compound & symmetry & case & functional & spin density integrated over the atom's Voronoi cell [electrons] \\
\hline
diamond cubic Si & Fd-3m & B on Si's site next to Pt on Si's site, charge 0, spin 1/2, about C3v symmetry, nucleus: Si with 4 Si at 2.35 to 2.38 Å, 7.83 Å from the atom with the most spin, mean of 3 alike & DD-PBE0 on HSE06 geometries & 0.010 \\
beta-silicon nitride & - & Vac$_\text{Si}$, charge -1, spin 1/2, about C1 symmetry, nucleus: Si with 4 N at 1.69 to 1.74 Å, 1.69 Å from the atom with the most spin & PBEsol on HSE06 geometries & 0.011 \\